1. tetragonal Ba1 In2 Y1 (P4/mmm), neutral vacancy on the indium sublattice (V_In), vs. pure elements, 32 atoms/cell: HSE06 (remark: doubtful: it includes the strain energy of another functional's geometry) defect formation enthalpy ΔHf 1.3 eV
2. hexagonal Al5 Co2 (P6₃/mmc), vanadium dopant on an aluminum site (next to 6 Al and 6 Co), 1/20 substitution: TM DOS near EF (about ±0.4 eV) 0.348 states/eV per atom
3. TiS2 (I41/amd), Pd substituting for Ti, 1 in 8: vdW-DF-C09 (remark: doubtful: it includes the strain energy of another functional's geometry) substitution energy 4.0 eV
4. cubic Ni1 Sb1 Ti1 (F-43m), copper dopant on a nickel site (Cu_Ni), 1/8 substitution: r2SCAN substitution energy 1.5 eV
5. Re3SnS4Te4 (R3m), neutral Sn-on-Te antisite (next to 2 Re and 1 Sn), 24-atom cell: r2SCAN+SOC DOS near EF (about ±0.4 eV) 0.399 states/eV per atom
6. trigonal Ag1 Co2 Cu2 (P3m1), lithium dopant on a silver site (Li_Ag) (site 2 of 2), 25% Li-doped: PBEsol DOS near EF (about ±0.4 eV) 0.725 states/eV per atom, spin polarization around the Fermi energy -49.15 %, net spin magnetic moment per cell 12.65 Bohr magnetons, maximum site-projected spin moment 1.645 Bohr magnetons
7. monoclinic Ag1 Al1 S1 Te1 (Cc): PBEsol (remark: doubtful) static εr 10
8. orthorhombic Al2 Nb1 Rh1 (Cmmm): PET-OMat-S (machine-learned potential) elastic stiffness constant C44 105.1 GPa, Voigt-Reuss-Hill Poisson ratio ν_VRH 0.286, polycrystalline longitudinal sound velocity 6.271 km/s, transverse sound velocity vt of the polycrystalline aggregate 3.434 km/s, elastic Debye temperature θD 459.9 K